Simulation summary

1. C (Fd-3m, #227), S–O complex (S_C–O_C): HSE06 binding energy E_b for Fermi energy at the valence band edge (isolated defects minus complex) 0.41 eV